First-principles data

[DFT (LDA)] BaNiS2 in P4/nmm, (100) surface, 10.8 Å film: WF = 3.96 eV
[PBE+D3(BJ)] monoclinic WMo2S3Se3 in Cm, point defect P_S (site 2 of 3), dopant: P, 16.7%: lattice parameter a = 12.20 Å, unit-cell parameter b = 3.238 Å, cell parameter along the c axis = 9.623 Å, ⟨d⟩ from the doped site to its 3 NNs = 2.428 Å, per-atom volume change ΔV/V0 = -1.862 %
[DFT-PBE] monoclinic ordered Al0.625In0.125Ga0.25P0.25As0.75 in Pm: hole eff. mass (directional harmonic avg.) = 0.293 m₀, mixing energy relative to In3GaPAs3 and Al3GaPAs3 in the Pm structure = 4.041 meV/atom
[PET-OMat-S (machine-learned potential)] PdNb2SeS5, freestanding sheet: formation energy from the elements = -0.80 eV atom⁻¹
[PET-OMat-S (machine-learned potential)] B2 MgLi in Pm-3m: formation energy from the elements = -0.06 eV atom⁻¹
[MACE-MPA-0 (machine-learned potential)] orthorhombic Ni2CuAl3 in Cmmm: bulk modulus = 158 GPa
[PBE+D3(BJ)] BiSbSe3, freestanding sheet: calculated bandgap = 0.63 eV
[DFT-PBE] MnCoPd2 in Pmmm, (110) surface, 8.9 Å film: surface energy γ = 1.44 J/m^2
[DFT-PBEsol] rhombohedral Li4Ag2InBi in R3m: D(E) averaged from about 0.2 eV below to about 0.2 eV above EF = 0.254 states/eV per atom, Voigt–Reuss–Hill shear modulus = 19.20 GPa, Young's modulus (Voigt–Reuss–Hill average) = 50.87 GPa, elastic stiffness constant C11 = 89.23 GPa, elastic stiffness constant C12 = 34.43 GPa, elastic stiffness constant C13 = 21.74 GPa
[DFT-PBEsol] orthorhombic AuAg3 in Pmmn, (001) face, 5.0-Å-thick slab: WF = 4.91 eV
[DFT-r2SCAN] orthorhombic TiMo in Cmmm, (010) face, 7.0-Å-thick slab: WF = 4.75 eV
[DFT-r2SCAN] orthorhombic Si2GeO6 in C222: D_calc = 2.856 g/cm^3, mean NN distance = 1.623 Å, lattice parameter a = 5.119 Å, unit-cell parameter b = 9.025 Å, cell parameter along the c axis = 5.658 Å, mean Si–neighbor distance (4 nearest neighbors) = 1.610 Å